alpha-quartz SiO2 (P3221), N on O's site, charge 0, spin 1/2, about C1 symmetry, nucleus: O with 2 Si at 1.61 Å, 2.69 Å from the atom with the most spin, the lower in isotropic coupling's size of 2 such
functional: HSE06
Fermi contact hyperfine coupling a<sub>iso</sub> of ¹⁷O: -2.25 MHz
anisotropic ¹⁷O hyperfine coupling constant b (A∥ = a + 2b): -1.12 MHz
¹⁷O quadrupolar coupling constant C<sub>Q</sub>: -5.34 MHz
nuclear quadrupole coupling asymmetry η: 0.26
net spin within the atom's Voronoi cell: 0.005 electrons
spin-up minus spin-down p occupation in the atom's PAW sphere: 0.004 electrons

monoclinic HfO<sub>2</sub> (#14), In-vacancy pair (In<sub>Hf</sub>–V<sub>O</sub>), charge +2, spin 1/2, on the O site with 3 Hf at a mean 2.08 Å, about C1 symmetry, nucleus: O with 3 Hf at 2.04 to 2.20 Å, 2.5 Å from the atom with the most spin
functional: DD-PBE0 on HSE06 geometries
Fermi contact hyperfine coupling a<sub>iso</sub> of ¹⁷O: -23.5 MHz
anisotropic ¹⁷O hyperfine coupling constant b (A∥ = a + 2b): -23.4 MHz
¹⁷O quadrupolar coupling constant C<sub>Q</sub>: -2.63 MHz
net spin within the atom's Voronoi cell: 0.139 electrons